Calculated properties

We ran DFT (LDA) on Zn₂AlIn₃Si₂N₈ (C2, no. 5) (remark: doubtful: it includes the strain energy of another functional's geometry) and found that its formation energy per atom is -1.01 eV atom⁻¹.
We ran r2SCAN+rVV10 on a free-standing 2D crystal of WO₂Cl₂ (Cc, no. 9) (1L nanosheet) and found that its formation energy per atom is -1.78 eV atom⁻¹.
When Al₃Ga₃NP₃As₂ (Pm, no. 6) is calculated with PET-MAD-S 1.6 (machine-learned potential), the formation energy per atom is -0.51 eV atom⁻¹.
We ran DFT-HSE06 on Mo₃Ge₂Si₄ (I4/mmm, no. 139) and found that its formation energy per atom is -0.41 eV atom⁻¹.
When MgSc₂Hf (P4/mmm, no. 123) is calculated with rev-vdW-DF2 (remark: doubtful: it includes the strain energy of another functional's geometry), the formation energy per atom is -0.03 eV atom⁻¹.
We ran DFT-HSE06 on alpha-FeSi₂ (remark: doubtful: it includes the strain energy of another functional's geometry) and found that its formation energy per atom is -0.03 eV atom⁻¹. When it is measured, the formation enthalpy is -77.8 kJ/mol, or -0.269 eV/atom (tetragonal).
When CdHgZn₈S₂Te₈ (Cm, no. 8) is calculated with DFT-r2SCAN, the formation energy per atom is -0.54 eV atom⁻¹.
We ran DFT-r2SCAN on Cu₂NiAsS₄ (I4̄2m, no. 121) and found that its formation energy per atom is -0.28 eV atom⁻¹.
When IrPdZnSn (I-4m2) is calculated with DFT-r2SCAN, the formation energy per atom is -0.31 eV atom⁻¹.
We ran PET-OMat-S (machine-learned potential) on Ni₅In₃Sn₂ (Cmcm, no. 63) and found that its formation energy per atom is -0.20 eV atom⁻¹.
We ran PBEsol+D3(BJ) on In₃Ga₂N₂Sb₃ (C2, no. 5) (remark: doubtful: it includes the strain energy of another functional's geometry) and found that its formation energy per atom is -0.05 eV atom⁻¹.
We ran DFT (LDA) on ordered Ga₀.₂Al₀.₈As (I4̄m2, no. 119) (remark: doubtful: it includes the strain energy of another functional's geometry) and found that its formation energy per atom is -0.43 eV atom⁻¹.
We ran vdW-DF-C09 on Zr₄CoIrPt₂Cu₄Al₄ (I4̄2m, no. 121) (remark: doubtful: it includes the strain energy of another functional's geometry) and found that its formation energy per atom is -0.66 eV atom⁻¹.
We ran r2SCAN+rVV10 on CaCo₂SiGe (I4mm, no. 107) and found that its formation energy per atom is -0.50 eV atom⁻¹.
When Mo2CoNi2Si4 (P-3m1) is calculated with DFT-HSE06 (remark: doubtful: it includes the strain energy of another functional's geometry), the formation energy per atom is -0.05 eV atom⁻¹.
When IrAsTe (P21/c) is calculated with PET-MAD-S 1.6 (machine-learned potential), the formation energy per atom is -0.49 eV atom⁻¹.